DFT results

Within DFT-PBEsol, P substituting for Se in Pd3Tl2Se2 (space group R-3m) (1 in 8) is found to have an average DOS within approximately ±0.4 eV of the Fermi level of 0.469 states/eV per atom.

Within DFT (r2SCAN), a neutral vacant Cu site (Va(Cu)) (next to 2 Au and 10 Cu) in Cu5Au (space group P-62m, #189) (36-atom cell) is found to have an average DOS within approximately ±0.4 eV of the Fermi level of 0.289 states/eV per atom.